bare tetragonal SrTiO3(001), TiO2-ended, ordered monolayer of the phosphonic acid C4H11O3P (R-PO(OH)2 → RPO3H* + H*, R = butyl, H* on a surface anion), 3.3 molecules per nm², 1 per cell
functional: optB88-vdW on rev-vdW-DF2 geometries
remark: this kind of calculation missed its lab check; such changes were mostly too negative
Φ_coated − Φ_uncoated (step in E_vac at zero band bending): -0.88 eV

N2O(ads) → N2(ads) + O(ads) on Ru(0001) at a CH2CHCHCH2 precoverage of 2.0 nm⁻², 1.02 nm² cell
functional: optB88-vdW//rev-vdW-DF2
remark: not checked against measurements
reaction energy at infinite separation of the adsorbed species: -2.85 eV